Calculated properties

| compound | system | theory | remark | mean M–(μ_2-O) bond distance on the face with positive bound charge [Å] | mean Bader partial charge on oxygen atoms bridging 2 cations at the face toward which the polarization points [e] | mean M–(μ_3-O) bond distance on the face with positive bound charge [Å] | mean Bader partial charge on oxygen atoms bridging 3 cations at the face toward which the polarization points [e] |
|---|---|---|---|---|---|---|---|
| unsupported 10-cation-layer (011) slab cleaved from ferroelectric o-ZrO₂ (Pca21) | polar axis: c, adsorbates: none | r2SCAN+rVV10 | not checked against measurements; it may have no barrier to the lower form; only metastable | 2.01 | -1.26 | 2.17 | -1.34 |